compound & space group & case & method & remark & result \\
\hline
NbW2S3Se3 & P3m1 & Sb on the Nb site (Sb_{Nb}), substitution level 1/4 & LDA & - & density of states N(E) averaged over approximately EF ± 0.4 eV 0.184 states/eV per atom \\
ordered Cd0.5Hg0.5S & - & (100) thin film, approximately 10 Å thick, {110} in cubic notation, with tellurium replacing the outermost sulfur & HSE06 & - & valence band maximum below the vacuum level 5.23 eV \\
RbKMgH4 & I4mm & - & r2SCAN & - & E_form -0.34 eV/atom \\
KZnB3O6 & P-1 & neutral vacant O site (Va_{O}) (site 4 of 6), simulation box of 44 atoms & HSE06 & - & calculated largest spacing between adjacent energy levels near the Fermi level 5.162 eV; calculated HOMO-LUMO energy gap ΔEHL 5.162 eV \\
ZrIrPtZn & I-4m2 & Hf on the Zr site (Hf_{Zr}), substitution level 1/8 & HSE06 & - & density of states N(E) averaged over approximately EF ± 0.4 eV 0.233 states/eV per atom \\
CaPt3Al2 & P6/mmm & Sc on the Ca site (Sc_{Ca}), doped with 16.7% scandium & r2SCAN+SOC & - & density of states N(E) averaged over approximately EF ± 0.4 eV 0.302 states/eV per atom \\
Zr3TiWSi3 & P-6c2 & Nb on the Ti site (Nb_{Ti}), substitution level 1/4 & mBEEF & - & density of states N(E) averaged over approximately EF ± 0.4 eV 0.558 states/eV per atom \\
Ta3Mo(010) & Immm & 9.2 Å thick film & HSE06 & - & density of states N(E) averaged over approximately EF ± 0.2 eV 0.789 states/eV per atom \\
RhAuCuZn(110) & F-43m & 10.6 Å thick film & HSE12s & - & WF 4.61 eV \\
Ta8Zn & I4/mmm & - & HSE06 & doubtful: it includes the strain energy of another functional's geometry & E_form 0.01 eV/atom \\
PtSbTe & P213 & (001) surface, 13.1 Å film & r2SCAN & - & mean nearest-neighbor separation 2.685 Å; slab thickness d between the centres of the outermost atoms 11.62 Å; min. internuclear distance 2.652 Å \\
Ag2AlGaCl2Br6 & P1 & - & WC & - & average electron effective mass 0.54 m0 \\
In2Te3 (indium(III) telluride) & P-3m1 & - & rev-vdW-DF2 & - & density of states N(E) averaged over approximately EF ± 0.4 eV 0.495 states/eV per atom \\
Mg3HfCo8 & P3m1 & neutral antisite Hf on the Co sublattice (Hf_{Co}) (site 4 of 4), 36-site supercell, all Δμ = 0 relative to the elemental phases & r2SCAN & - & defect formation enthalpy ΔHf 1.27 eV \\
delafossite LaCuO2 & R-3m & Cd substituting for Cu, 25% Cd & optB88-vdW & - & calculated largest spacing between adjacent energy levels near the Fermi level 1.422 eV; calculated HOMO-LUMO energy gap ΔEHL 0.000 eV \\
PtPdCuSn & I-4m2 & Ni on the Pt site (Ni_{Pt}), substitution level 1/8 & r2SCAN & - & density of states N(E) averaged over approximately EF ± 0.4 eV 0.376 states/eV per atom \\